Simulation summary

[LDA] InN₂Sc (C2/m): enthalpy of formation = -1.12 eV atom⁻¹
[PBEsol] Co₆P₄Zn (P6̄m2): enthalpy of formation = -0.63 eV atom⁻¹